titanium aluminide [R3̄m] by r2SCAN+D3(BJ)-ATM → E_form -0.1 eV per atom; vs expt.: TiAl (P4/mmm): formation enthalpy = -74.5 kJ/mol